Calculated properties

## Ba2InAl4Ge3 in P-4m2, no. 115
r2SCAN results
elastic modulus c11: 71.2 GPa
elastic modulus c12: 53.6 GPa
elastic modulus c13: 34.5 GPa
elastic modulus c33: 92.2 GPa
elastic modulus c44: 32.8 GPa
elastic modulus c66: 25.7 GPa